First-principles data

GaIn3LiP3TeS (Imm2, no. 44) by HSE → calculated minimum direct energy gap 1.19 eV
Be3Sn2P4Se (P1) by DD-r²SCANH with spin-orbit coupling → energy by which the lowest direct gap exceeds the band gap with the DD-r2SCANH functional 0.66 eV